europium palladium telluride (EuPdTe) in P63/mmc was studied in DFT (PBE), where its heat of formation equals -1.14 eV atom⁻¹.
As measured, B3O3F3 (phase not stated) has a formation enthalpy of -2454 kJ/mol (298.15 K, solution calorimetry). Within DFT (r2SCAN), BOF in Amm2 is found to have a heat of formation of -2.70 eV atom⁻¹.